Computed values

1. monoclinic Mo2Nb6Hf (C2/m, monoclinic): r²SCAN+DMFT at 600 K with a fixed double counting, paramagnetic DMFT-calculated electronic gap of the paramagnet 0.0 eV, m*/m_DFT from DMFT 1.07, Sommerfeld constant per formula unit calculated within DMFT 23.5 mJ/(mol K²), instantaneous local moment from dynamical mean-field theory 1.719 Bohr magnetons, long-lived local magnetic moment (DMFT) 0.09 Bohr magnetons
2. orthorhombic In2O3 (Ima2, orthorhombic): HSE06 formation energy from the elements -1.49 eV atom⁻¹ [measured: In2O3 (Ia-3): formation enthalpy -930.9 kJ/mol (298 K)]